r²SCAN+rVV10 predicts that a neutral missing Te atom (VTe) in Cd3ZnTe4 in #215 (in the tellurium-rich limit) has an energy of formation of 2.64 eV.
DFT-r2SCAN predicts that a neutral missing Zn atom (VZn) in CaRhZn2 in #62 (in the zinc-rich limit) has an energy of formation of 1.42 eV.
HSE06+D3 predicts that a neutral missing Se atom (VSe) in Sr3Bi2Se6 in #63 (in the selenium-rich limit) has an energy of formation of 2.55 eV.
DFT-r2SCAN gives a neutral missing Al atom (VAl) in Hf3AlC in #63 (in the aluminum-rich limit) an energy of formation of 3.07 eV.
r²SCAN+rVV10 predicts that a neutral missing Cd atom (VCd) in HgCd3Te4 in #121 (in the cadmium-rich limit) has an energy of formation of 2.42 eV.
DFT-r2SCAN predicts that a neutral missing S atom (VS) in stannite CuZn2InS4 (in the sulfur-rich limit) has an energy of formation of 3.00 eV.
DFT-r2SCAN predicts that a neutral N vacancy in Ti4SiN2 in Cmcm (N-rich) has an energy of formation of 4.02 eV.
DFT-HSE06 predicts that a neutral missing O atom (VO) in Lu2ZrO5 in #15 (in the oxygen-rich limit) has an energy of formation of 6.77 eV.
r²SCAN+rVV10 predicts that a neutral missing Se atom (VSe) in Cs2Pb2Se3 in #15 (in the selenium-rich limit) has an energy of formation of 2.51 eV.
DFT-r2SCAN predicts that a neutral missing N atom (VN) in La3Zr5N8 in #166 (in the nitrogen-rich limit) has an energy of formation of 3.59 eV.
DFT-r2SCAN predicts that a neutral O vacancy in PbAlO(BO3) in Pnma (O-rich) has an energy of formation of 5.92 eV.
r²SCAN+rVV10 gives a neutral missing Cu atom (VCu) in Cu3Ga3Te4Se2 in #5 (in the copper-rich limit) an energy of formation of 0.08 eV.
DFT-r2SCAN predicts that a neutral missing N atom (VN) in eta-trimanganese dinitride (in the nitrogen-rich limit) has an energy of formation of 1.62 eV.
DFT-r2SCAN predicts that a neutral missing Zn atom (VZn) in Ca3Pd2Zn3 in #63 (in the zinc-rich limit) has an energy of formation of 0.91 eV.
DFT-r2SCAN predicts that a neutral O vacancy in In2MoO6 in P321 (O-rich) has an energy of formation of 3.83 eV.
r²SCAN+U predicts that a neutral missing vanadium atom (Va_V) in GaVO3 in #2 (in the vanadium-rich limit) has an energy of formation of 5.00 eV.
DFT-r2SCAN gives a neutral missing Ni atom (VNi) in barium nickel tetrafluoride in #36 (in the nickel-rich limit) an energy of formation of 4.23 eV.
r²SCAN+U gives a neutral O vacancy in cubic perovskite SrFeO3 in Pm-3m (O-rich) an energy of formation of 0.79 eV.
DFT-r2SCAN gives a neutral S vacancy in TlScS2 in P63/mmc (S-rich) an energy of formation of 3.70 eV.
r²SCAN+U gives a neutral missing Cr atom (VCr) in LiCrMo2O8 in #2 (in the chromium-rich limit) an energy of formation of 8.88 eV.
DFT-r2SCAN gives a neutral Mn vacancy in MnRuAs2 in P21/m (Mn-rich) an energy of formation of 0.75 eV.
DFT-r2SCAN gives a neutral missing N atom (VN) in Zr3BiN in #63 (in the nitrogen-rich limit) an energy of formation of 3.92 eV.
DFT-r2SCAN gives a neutral missing Co atom (VCo) in CoNiSi in #62 (in the cobalt-rich limit) an energy of formation of 0.93 eV.
r²SCAN+rVV10 predicts that a neutral missing Ca atom (VCa) in rubidium calcium tribromide in #62 (in the calcium-rich limit) has an energy of formation of 8.40 eV.